β-ZrF4(100) slab, top Zr atom (originally bonded to 6 F) carrying 2 CH3 (the surface has 2 F fewer), lateral cell area of 1.54 nm²
functional: r2SCAN+rVV10
Bader charge q of the zirconium atom: 2.59 e
total net charge on the ligands (Bader): -0.97 e
distance the Zr atom is displaced outwards: 0.15 Å
shortest bond distance from the Zr atom to the surface: 2.15 Å
number of bonds still linking the Zr atom to the surface: 5